Ti2SnO6 (P-31m), (10-10) surface, 13.0 Å film / DFT (r2SCAN) / calculated band gap 2.09 eV
MnFe8 (#139), (110)-oriented surface, 11.8 Å film / hybrid DFT (HSE06) / calculated band gap 0.00 eV
Sr2HfBiO6 (#14), (010)-oriented surface, 11.9 Å film / hybrid DFT (HSE06) / calculated band gap 2.48 eV
Co5Ga6 (Immm), (001) surface, 18.0 Å film / SOGGA / calculated band gap 0.00 eV